BiScO₄ [No. 65], p-type transport by r2SCAN with spin–orbit coupling (remark: The undoped crystal's own electrons and holes change the coefficient by 10 μV/K or more up to 10¹⁹ per cm³ at 900 K, and the second set's often at heavier doping and lower temperature too. Those values, of which some even have their sign reversed, hang on the gap, and on giving electrons and holes the same relaxation time. r2SCAN usually makes a gap too narrow. HSE06 gives these bands a gap of 1.80 eV) => thermopower at 900 K for a doping level of 1e+18 cm⁻³ -49 μV/K, thermopower at 900 K for a doping level of 1e+19 cm⁻³ 496 μV/K, thermopower at 900 K for a doping level of 1e+20 cm⁻³ 327 μV/K, thermopower at 900 K for a doping level of 1e+21 cm⁻³ 155 μV/K
Ca(SCN)₂·2H₂O [No. 62], p-type transport by HSE06 with spin–orbit coupling => thermopower at 900 K for a doping level of 1e+18 cm⁻³ 797 μV/K, thermopower at 900 K for a doping level of 1e+19 cm⁻³ 599 μV/K, thermopower at 900 K for a doping level of 1e+20 cm⁻³ 400 μV/K, thermopower at 900 K for a doping level of 1e+21 cm⁻³ 201 μV/K